{"compound": "gaseous AlCl2(OSiH3)", "system": "name: dichloro(siloxo)aluminium", "method": "binary-encounter-Bethe (BEB) theory on G0W0 levels//ωB97X-D3(BJ)", "remark": "not checked against measurements", "electron energy E_max at peak ionization cross section [eV]": 70}
{"compound": "gaseous Fe(CO)3(PH3)", "system": "name: tricarbonyl(phosphine)iron", "method": "G0W0@ωB97X-D3(BJ)//ωB97X-D3(BJ)", "remark": "not checked against measurements; a ground state's spin is unsure", "negative of the energy of occupied level 7 relative to vacuum, counted from the highest, degenerate levels grouped [eV]": 12.2, "negative of the energy of occupied level 8 relative to vacuum, counted from the highest, degenerate levels grouped [eV]": 14.0, "negative of the energy of occupied level 9 relative to vacuum, counted from the highest, degenerate levels grouped [eV]": 14.3, "negative of the energy of occupied level 10 relative to vacuum, counted from the highest, degenerate levels grouped [eV]": 14.8, "negative of the energy of occupied level 11 relative to vacuum, counted from the highest, degenerate levels grouped [eV]": 14.8, "negative of the energy of occupied level 12 relative to vacuum, counted from the highest, degenerate levels grouped [eV]": 15.2}
{"compound": "diamond-cubic germanium", "system": "Hg substitutional, at the measured lattice, charge 0, spin 1, about C3v symmetry, nucleus: Hg with 4 Ge at 2.50 to 2.57 Å, part of the defect and with the most spin", "method": "PBEsol on HSE06 geometries", "remark": "the ground state is unsure; probably depends on the cell's size; sensitive to the k-mesh; rough, as it's sensitive to the k-mesh; the isotropic part lacks core polarization", "A_iso(¹⁹⁹Hg) [MHz]": -88.0, "anisotropic ¹⁹⁹Hg hyperfine constant b (A∥ = a + 2b) [MHz]": -38.1}
{"compound": "non-crystalline In–Ga–Zn oxide with [In]:[Ga]:[Zn] = 2:1:3", "system": "O atom (bonded to 2 In, 1 Ga and 1 Zn; 3.62 Å from the defect) at interstitial H (charge +1; as a hydroxyl; nearest metals In at 2.5 Å, In at 2.6 Å, Ga at 2.6 Å, Zn at 2.7 Å and In at 2.7 Å)", "method": "HSE06 on r²SCAN geometries", "remark": "such values missed their lab check; a learned potential made the glass", "C_Q(¹⁷O) [MHz]": 2.41}
{"compound": "clean InN(0001)-(2×2) with In adatoms", "system": "reaction NH2N(CH3)2(g) → NH2* + N(CH3)2* (dissociative adsorption; NH2 goes to the In rest atom and N(CH3)2 to the In adatom) at an adatom and the nearest rest atom (bare In and bare In), in-plane supercell area 1.30 nm²", "method": "rev-vdW-DF2//r²SCAN+rVV10", "remark": "r2SCAN+rVV10 missed its lab check on barriers; its electronic state is in doubt", "ETS relative to separated reactants [eV]": -0.57, "energy barrier of the reverse step [eV]": 1.84}
{"compound": "reaction Ti(C6H6)2* → Ti(cyclo[CCHCHCHCHCH])(C6H6)* + H* on Si/Ti-terminated Ti5Si3(0001)", "method": "rev-vdW-DF2", "remark": "this method puts whole depositions too far uphill; the program warned about an electronic state", "reaction energy for separately adsorbed reactants and products [eV]": -2.62}
{"compound": "interstitial H in amorphous In-Ga-Sn oxide (In:Ga:Sn = 4:1:1)", "method": "HSE06 (relaxed in HSE06)", "remark": "a learned potential made the glass; probably too shallow; leaves out levels buried in the valence band", "inter-site standard deviation of the occupied Kohn-Sham eigenvalue of H, charge -1 [eV]": 0.17}
{"compound": "interstitial H near the interface of Hf0.5Zr0.5O2/SiO2 on Si(001)", "system": "0.7 Å into the amorphous SiO2 from interface 2, the first interface of SiO2 with Hf0.5Zr0.5O2, bonded to 1 O at charge +1, bonded to 1 Si at charge -1", "method": "HSE06", "remark": "one site in one model; its depth differs with its charge", "M_tot (spin) for charge state -1 [Bohr magnetons]": 0.00, "shortest bond distance from the H atom, to a neighbouring Si, charge state -1 [Å]": 1.466, "IAO charge on the hydrogen atom (q = -1) [e]": -0.20}